DFT (PBE) run on B2 CoSi finished: volume per atom = 11 Å^3/atom